First-principles data

At the HSE06 level, Mg2YSi2 (P4/mmm) shows a density of states within about 0.4 eV of the Fermi level of 0.261 states/eV per atom.
At the HSE06 level, a selenium dopant on a germanium site in copper germanium sulfide (Imm2) (1 in 5) (remark: doubtful: the average over energy may be far from the value at the Fermi level itself, and can even change the other way) shows a density of states within about 0.4 eV of the Fermi level of 0.036 states/eV per atom.
At the vdW-DF2 level, a neutral vacant sulfur site (next to 3 Al and 1 Zn) in ZnAl5S8 (I-4m2) (28-atom cell) shows a density of states within about 0.4 eV of the Fermi level of 0.173 states/eV per atom.
According to AM05, a zirconium dopant on a hafnium site in Hf2Zn (I4/mmm) (1 in 18) has a density of states within about 0.4 eV of the Fermi level of 0.743 states/eV per atom.
According to PBEsol, CaLa2RhS5O (P1) has a density of states within about 0.4 eV of the Fermi level of 0.227 states/eV per atom and a highest zone-centre vibration of the computed cell of 452.0 cm⁻¹.
According to r2SCAN, ZnGa3Al12 (P4/mmm) has a density of states within about 0.4 eV of the Fermi level of 0.338 states/eV per atom.
At the r2SCAN level, MgHfNi2 (P4/mmm) shows a density of states within about 0.4 eV of the Fermi level of 0.675 states/eV per atom.
At the HSE12s level, a phosphorus dopant on a sulfur site (site 1 of 4) in TaSn3S8 (P2/m) (1 in 16) shows a density of states within about 0.4 eV of the Fermi level of 0.243 states/eV per atom.
At the rVV10 level, a cerium dopant on a titanium site in 1T-titanium(IV) sulfide (1 in 9) shows a density of states within about 0.4 eV of the Fermi level of 0.245 states/eV per atom.
At the PBEsol level, a zirconium dopant on a lanthanum site (site 1 of 2) in CaLa5S8 (I-4) (1 in 10) shows a density of states within about 0.4 eV of the Fermi level of 0.319 states/eV per atom.
At the PBEsol level, a neutral C vacancy (site 1 of 4) in Zr3Ta4C7 (P-1) (42-atom cell) shows a density of states within about 0.4 eV of the Fermi level of 0.247 states/eV per atom.
According to HSE06, plutonium dodecaboride (Fm-3m) has a density of states within about 0.4 eV of the Fermi level of 0.102 states/eV per atom, a spin polarisation near the Fermi level of 13.94 % and a largest spin moment on one atom of 4.299 μB.
At the r2SCAN level, a lanthanum dopant on a calcium site (next to 8 Ag) in Ca3Ag2Ga (P4/mmm) (8.33% La) (remark: doubtful) shows a density of states within about 0.4 eV of the Fermi level of 0.630 states/eV per atom.
According to optPBE-vdW, Hf2AgPdCu2 (I4/mmm) has a density of states within about 0.4 eV of the Fermi level of 0.420 states/eV per atom and an energy of mixing from HfPdCu and HfAgCu in the P4/mmm structure of -17.80 meV/atom.
At the SG4 level, a neutral Zn-on-Ag antisite in AgZn4 (C2/m) (30-atom cell) shows a density of states within about 0.4 eV of the Fermi level of 0.305 states/eV per atom.
At the r2SCAN level, Zn substituting for Cu in MgAgCu (P4/nmm) (1 in 8) shows a density of states within about 0.4 eV of the Fermi level of 0.261 states/eV per atom.
According to optB88-vdW, neutral antisite lanthanum on the barium sublattice (site 2 of 2) in Ba3LaSn2O9 (P-3m1) (30-atom cell) has a density of states within about 0.4 eV of the Fermi level of 0.574 states/eV per atom.
According to TM, W3VS6Se2 (Imm2) has a density of states within about 0.4 eV of the Fermi level of 0.315 states/eV per atom.
According to PBEsol, a lithium dopant on a magnesium site in MgCuIn4 (I4/mcm) (1 in 4) (remark: doubtful) has a density of states within about 0.4 eV of the Fermi level of 0.316 states/eV per atom.
At the r2SCAN level, a neutral Cu-on-In antisite (site 3 of 3) in Pd6CuIn5 (C2/m) (24-atom cell) shows a density of states within about 0.4 eV of the Fermi level of 0.361 states/eV per atom.
According to PBEsol, an iron dopant on an aluminum site in Nb4AlC3 MAX phase (25% Fe) has a density of states within about 0.4 eV of the Fermi level of 0.366 states/eV per atom, a spin polarisation near the Fermi level of -5.95 %, a net spin moment of the cell of 1.334 μB and a largest spin moment on one atom of 1.538 μB.
According to HSE06, Cd substituting for Sn in Sc6AlSn (P4/mmm) (1 in 4) has a density of states within about 0.4 eV of the Fermi level of 1.154 states/eV per atom.
At the r2SCAN level, HfZr3N2 (Cmmm) shows a density of states within about 0.4 eV of the Fermi level of 0.439 states/eV per atom.
At the MS-B86bl level, neutral antisite indium on the palladium sublattice in Pd3In (P6_3/mmc) (24-atom cell) shows a density of states within about 0.4 eV of the Fermi level of 0.495 states/eV per atom.